Calculated properties

Pb2ZnWO6 (Cm, monoclinic) was studied in r2SCAN+rVV10, where its mean atomic volume equals 13.5 Å3/atom.

Y2Be2O5 (Cc) was studied in r²SCAN, where its B0 equals 169 GPa.

U2AsP (R-3m) was studied in r²SCAN, where its mean atomic volume equals 24.2 Å3/atom.

Within r²SCAN, LiNi2F6 (P42/mnm) is found to have a density of 4.33 g cm⁻³, an energy relative to competing phases of -4 meV per atom, a cohesive energy of the solid of 4.15 eV/atom and a density of states at the Fermi level of 0.19 per eV per atom.

PdAuF5 (P-1, triclinic) was studied in HSE, where its calculated Eg (direct) equals 2.31 eV and its density equals 5.83 g cm⁻³.

Within r²SCAN, NbCoPt2 (I4/mmm) is found to have a mean atomic volume of 14.8 Å3/atom.

Within HSE, Ag2BaSiS4 (I-42m, tetragonal) is found to have a ΔEf of -1.04 eV/atom.

ordered W0.5Mo0.5Te2 (P-6m2, hexagonal) was studied in HSE, where its calculated energy band gap equals 1.24 eV.

Within r2SCAN+rVV10, SrBeI4 (P4/nbm, tetragonal) is found to have a mean atomic volume of 36.8 Å3/atom.

Within r²SCAN, AlB3O6 (P-1, triclinic) is found to have a total magnetic moment per atom of 0.00 μB/atom.

Ba2CaWH6 (Fm-3m, cubic) was studied in r²SCAN, where its modulus of elasticity in shear equals 26.5 GPa and its E equals 68.9 GPa.

Within r²SCAN, NaCa2CmTe4 (I4/mmm) is found to have a ΔEf of -1.70 eV/atom.

Within HSEsol, RbLuHfO4 (R3m, rhombohedral) is found to have a calculated Eg (direct) of 5.53 eV, a calculated Eg (with SOC) of 5.44 eV, a density of 8.61 g cm⁻³ and an energy relative to competing phases of 87 meV per atom.

Within r²SCAN, Na3NiO3 (Cmc21, orthorhombic) is found to have a density of 3.20 g cm⁻³, an energy relative to competing phases of 9 meV per atom and a cohesive energy of the solid of 3.72 eV/atom.

Within GGA-PBE, PtBe (P213, cubic) is found to have a calculated energy band gap of 0.00 eV.

Within HSE, SrZn2As2 (P-3m1, trigonal) is found to have a calculated energy band gap of 1.19 eV.